DFT results

Within HSE06+D3(BJ), La substituting for Ta in 2H-TaS2 (P63/mmc) (1 in 8) (remark: doubtful: the cells may differ in a second way, such as a distortion that only some of them made, so their differences needn't come from the stated change) is found to have a density of states within about 0.4 eV of the Fermi energy of 0.267 states/eV per atom. the BaRhO<sub>6</sub>I(11-20) surface (#149) (5.2 Å film) was studied in r²SCAN, where its E<sub>surf</sub> equals 0.77 J/m². A (111) slab of Mn<sub>3</sub>Rh (about 8 Å thick) was studied in GGA-PBEsol, where its electron work function equals 5.10 eV. CuNiCo<sub>6</sub>Al<sub>4</sub> (#139) was studied in HSE (remark: doubtful: the cell isn't fully relaxed), where its atomic volume equals 12.2 Å³/atom. Bi<sub>3</sub>SbAsSe<sub>2</sub> (#2) was studied in GGA-PBEsol, where its volumetric mass density equals 7.877 g/cm3, its mean nearest-neighbour distance equals 2.818 Å, its a-axis length equals 7.556 Å, its b lattice parameter equals 8.293 Å, its unit-cell edge length c equals 8.296 Å and its mean nearest-neighbour (NN) distance of antimony for a coordination number of 5 equals 3.075 Å. Hf substituting for Y in double perovskite Ba<sub>2</sub>YOsO<sub>6</sub> (1 in 4) was studied in mBEEF (remark: not the ground state), where its M<sub>tot</sub> per cell equals 11 μB. Within r²SCAN, a neutral Ti-on-Hf antisite in HfTi5N6 (P4/mmm) (48-atom cell) is found to have a density of states within about 0.4 eV of the Fermi energy of 0.417 states/eV per atom. the Na<sub>2</sub>HOBr(010) surface (#11) (3.7 Å film) was studied in r²SCAN (remark: doubtful: this method may have relaxed the cell to another structure than the given one), where its E<sub>vac</sub> − E<sub>VBM</sub> equals 6.07 eV. Within HISS, Co<sub>6</sub>Ni<sub>3</sub>Cu (#38) (remark: doubtful: the cells may be in different spin or electronic states, so their differences needn't come from the stated change) is found to have a density of states within about 0.4 eV of the Fermi energy of 0.198 states/eV per atom, a spin polarisation near the Fermi level of -1.03 % and a maximum spin magnetic moment on a single atom of 2.194 μB. Within r²SCAN, the UAs<sub>2</sub>(010) surface (#62) (7.6 Å film) is found to have an electron work function of 4.26 eV. Al substituting for In (site 1 of 3) in In<sub>3</sub>NAsSb (#44) (1 in 15) was studied in GGA-PBEsol (remark: doubtful: it relaxed to a cell whose proportions differ from the given one's by over 8%), where its substitution energy E<sub>sub</sub> equals -1.00 eV. Within v2-sregTM, the IrAl<sub>3</sub>(001) surface (#63) (12.7 Å film) is found to have an electron work function of 4.36 eV. Within HSE12, the (10-10) surface of Mg3Y3AuCu2 (P-62m) (19.2 Å film) (remark: doubtful: it includes the strain energy of another functional's geometry) is found to have an E<sub>surf</sub> of 1.26 J/m². Within PET-MAD-S 1.6 (machine-learned potential), Al<sub>5</sub>PSb<sub>4</sub> (#44) is found to have a polycrystalline shear modulus in the Voigt-Reuss-Hill approximation of 30.86 GPa, a Hill Young's modulus E<sub>H</sub> of 77.99 GPa, a maximum phonon frequency at Γ (simulation cell) of 400.8 1/cm, an isotropic Poisson ratio (VRH) of 0.264, an estimated Vickers hardness (empirical correlation) of 4.660 GPa and a longitudinal wave velocity of the polycrystalline aggregate of 4.935 km s⁻¹. Al substituting for Si in Ti6GaSi (P-6m2) (1 in 6) was studied in LDA (remark: doubtful: it includes the strain energy of another functional's geometry), where its substitution energy E<sub>sub</sub> equals 0.87 eV. Neutral H at an interstitial site in Ti<sub>2</sub>NbRuAl<sub>4</sub> (#47) (32-atom cell, from the pure elements) was studied in r²SCAN+SOC, where its E<sub>form</sub> equals 0.16 eV.